Simulation summary

| Formula | Space group | Functional | Small-sphere absorption in water over the 400–700 nm range [μm²/μm³] | Small-sphere absorption in water over the 700–1350 nm range [μm²/μm³] |
|---|---|---|---|---|
| Ca$_4$MgZn$_2$ | R-3m | r²SCAN | 37 | 6.1 |